Calculated properties

Formula & Case & Method & Remark & Result \\
\hline
BCl₃ + CH₃CH₂OH → BCl₂OCH₂CH₃ + HCl (gas-phase protonolysis) & - & ωB97M-V//ωB97X-D3(BJ) & - & ΔHr(T = 298 K) -71.0 kJ mol⁻¹; molar Gibbs energy change on reaction at 100 °C and a pressure of 1 bar -66.1 kJ mol⁻¹; molar Gibbs energy change on reaction at 200 °C and a pressure of 1 bar -64.4 kJ mol⁻¹; molar Gibbs energy change on reaction at 300 °C and a pressure of 1 bar -62.7 kJ mol⁻¹; molar Gibbs energy change on reaction at 400 °C and a pressure of 1 bar -61.1 kJ mol⁻¹ \\
the gas-phase ligand exchange Hf(CH3)2I2 + Al(CH3)3 → Hf(CH3)3I + Al(CH3)2I & - & CCSD(T)//ωB97X-D3(BJ) & not checked against measurements & ΔHr(T = 298 K) 33.2 kJ mol⁻¹ \\
vapor-phase protolysis VOCl₃ + CH₃CH(CH₃)OH -> VO(CH₃CH(CH₃)O)Cl₂ + HCl & - & CCSD(T)//ωB97X-D3(BJ) & the same calculation in ωB97M-V missed its lab check on transition metals' reaction enthalpies & ΔHr(T = 298 K) -34.8 kJ mol⁻¹ \\
the gas-phase abstraction MoI4 + SiCl3 → MoI3 + SiCl3I & - & PW6B95-D3(BJ)//ωB97X-D3(BJ) & the same calculation in ωB97M-V missed its lab check on transition metals' reaction enthalpies & ΔHr(T = 298 K) -67.7 kJ mol⁻¹ \\
gas-phase protolysis Co(EtCp)2 + HCOOH → Co(EtCp)(HCOO) + EtCpH & EtCpH: 1-ethylcyclopentadiene & r2SCAN-D4//ωB97X-D3(BJ) & the same calculation in ωB97M-V missed its lab check on transition metals' reaction enthalpies; a ground state's spin is unsure & ΔHr(T = 298 K) 65.5 kJ mol⁻¹ \\
the gas-phase protolysis Si(CH3)4 + CH3SH → Si(CH3)3(SCH3) + CH4 & - & PW6B95-D3(BJ)//ωB97X-D3(BJ) & - & ΔHr(T = 298 K) -68.3 kJ mol⁻¹ \\
gas-phase protolysis Ti(N(CH3)2)2Cl2 + N2H4 → Ti(N(CH3)2)(NH2NH)Cl2 + HN(CH3)2 & - & r2SCAN-D4//ωB97X-D3(BJ) & the same calculation in ωB97M-V missed its lab check on transition metals' reaction enthalpies & ΔHr(T = 298 K) -23.5 kJ mol⁻¹ \\
gas-phase reaction Hf(MeCp)2(CH3)2 + cyclo[OSiH2OSiH2] → Hf(OSiH2OSiH2(cyclo[C(CH3)CHCHCHCH]))(MeCp)(CH3)2 & second reactant: a molecular model of a siloxane ring of two Si; surface modeled: silica & PBE0-D3(BJ)//ωB97X-D3(BJ) & not checked against measurements & ΔHr(T = 298 K) -58.2 kJ mol⁻¹ \\